DFT results

1. CdSiP2 (I-42d): DFT (r2SCAN) density 3.959 g/cm³, mean distance to the nearest neighbour 2.332 Å, lattice constant a 5.695 Å, lattice constant c 10.47 Å, mean distance from the Si site to its 4 nearest neighbours 2.253 Å [experimental value: density 4 g/cm³ (chalcopyrite), a = 5.678, c = 10.423 Å (tetragonal)]
2. hexagonal Mn₂ZnCoGe₂ (P-6m2, hexagonal): DFT (PBEsol) density 8.352 g/cm³, mean distance to the nearest neighbour 2.431 Å, lattice constant a 4.099 Å, lattice constant c 5.185 Å, mean distance from the Zn site to its 11 nearest neighbours 2.593 Å
3. hexagonal SnReS₂Se₂ (P-6m2, hexagonal): PBE+D3(BJ) density 6.979 g/cm³, mean distance to the nearest neighbour 2.565 Å, lattice constant a 3.489 Å, lattice constant c 11.90 Å, mean distance from the Sn site to its 6 nearest neighbours 2.597 Å
4. orthorhombic Nb₃N₂O₃ (Cmc2₁, orthorhombic): DFT (PBEsol) density 5.720 g/cm³, mean distance to the nearest neighbour 1.965 Å, lattice constant a 3.787 Å, lattice constant b 10.28 Å, lattice constant c 10.58 Å, mean distance from the Nb site to its 6 nearest neighbours 2.127 Å
5. orthorhombic Ti₂OTeCl₂ (Pmm2, orthorhombic): rev-vdW-DF2 density 4.184 g/cm³, mean distance to the nearest neighbour 2.334 Å, lattice constant a 3.328 Å, lattice constant b 4.943 Å, lattice constant c 7.484 Å, mean distance from the Ti site to its 2 nearest neighbours 2.169 Å
6. alpha-Co (P6₃/mmc, hexagonal): DFT (PBEsol) density 9.435 g/cm³, mean distance to the nearest neighbour 2.440 Å, lattice constant a 2.456 Å, lattice constant c 3.970 Å, shortest distance from Co to another atom 2.440 Å [experimental value: density 8.9 g/cm³ (hexagonal, 298 K), a = 2.507, c = 4.069 Å (hcp, 298 K)]
7. rhombohedral Hf₅O₄N (R-3m, rhombohedral): DFT (r2SCAN) density 13.73 g/cm³, mean distance to the nearest neighbour 2.268 Å, lattice constant a 3.015 Å, lattice constant c 44.72 Å, mean distance from the O site to its 6 nearest neighbours 2.325 Å
8. Ga4PAs3 (Amm2): DFT (PBEsol) density 5.045 g/cm³, mean distance to the nearest neighbour 2.405 Å
9. trigonal Pb₃Si₃C₂ (P3m1, trigonal): DFT (LDA) density 6.722 g/cm³, mean distance to the nearest neighbour 2.323 Å, lattice constant a 4.006 Å, lattice constant c 12.97 Å, mean distance from the Pb site to its first shell of neighbours 2.464 Å
10. rhombohedral CaCNP (R3m, rhombohedral): DFT (PBEsol) density 2.084 g/cm³, mean distance to the nearest neighbour 1.657 Å, lattice constant a 4.048 Å, lattice constant c 16.35 Å, mean distance from the P site to its first shell of neighbours 1.645 Å
11. zinc-blende GeC, biaxial ε∥ = +1%, (001) plane: DFT (PBEsol) density 5.839 g/cm³, mean distance to the nearest neighbour 1.985 Å, shortest distance from Ge to its first shell of neighbours 1.985 Å, longest distance from Ge to its first shell of neighbours 1.985 Å, strain normal to the (001) plane -0.702 %
12. hexagonal WP (P-6m2, hexagonal): DFT (PBEsol) density 12.49 g/cm³, mean distance to the nearest neighbour 2.448 Å, lattice constant a 3.212 Å, lattice constant c 3.195 Å, mean distance from the W site to its 6 nearest neighbours 2.448 Å [experimental value: WP (MnP-type, Pnma): density 12.3 g/cm³]
13. orthorhombic KYHf₂O₆ (Amm2, orthorhombic): DFT (PBEsol) density 7.012 g/cm³, mean distance to the nearest neighbour 2.134 Å, lattice constant a 8.214 Å, lattice constant b 5.709 Å, lattice constant c 5.868 Å, mean distance from the Y site to its 11 nearest neighbours 2.745 Å
14. hexagonal Nb₄C₃Ge (P6₃/mmc, hexagonal): DFT (PBEsol) density 7.968 g/cm³, mean distance to the nearest neighbour 2.257 Å, lattice constant a 3.148 Å, lattice constant c 23.33 Å, mean distance from the Ge site to its 6 nearest neighbours 2.773 Å
15. rhombohedral NbSiC₂ (R3m, rhombohedral): DFT (PBE) density 4.856 g/cm³, mean distance to the nearest neighbour 1.966 Å, lattice constant a 3.207 Å, lattice constant c 16.70 Å, mean distance from the Nb site to its 4 nearest neighbours 2.088 Å
16. anatase-type ZrO₂: DFT (PBEsol) density 4.796 g/cm³, mean distance to the nearest neighbour 2.067 Å, lattice constant a 4.001 Å, lattice constant c 10.66 Å, shortest distance from Zr to another atom 2.067 Å [experimental value: ZrO2 (phase not stated): density 5850 kg/m³]